DFT results

* trigonal NiCoAl in P3m1: MACE-MPA-0 (machine-learned potential) formation energy -0.25 eV/atom